ωB97X-D3(BJ) predicts that the transition state of the gas-phase abstraction WH2Cp2 + F → WHCp2 + HF (doublet pathway) has a length of the W-H bond being cleaved of 1.73 Å, a W–H Mayer BO (bond being broken) of 0.63, an interatomic distance R(F-H) of the incipient bond of 1.53 Å and a Mayer bond order of the incipient F···H bond of 0.20. ωB97X-D3(BJ) predicts that the gas-phase protolysis WH2Cp2 + CH3CH(CH3)OH → WH(CH3CH(CH3)O)Cp2 + H2 has a distance between the W and H atoms of the reacting bond in the first reactant of 1.70 Å, a first-reactant Mayer bond order for the W–H bond that undergoes reaction of 0.90, an atomic charge of W in the first reactant from Hirshfeld population analysis of 0.17 e, an internuclear distance of the reacting H–O bond in the second reactant of 0.96 Å and a Mayer bond order in reactant 2 of the H–O bond involved in the reaction of 0.98.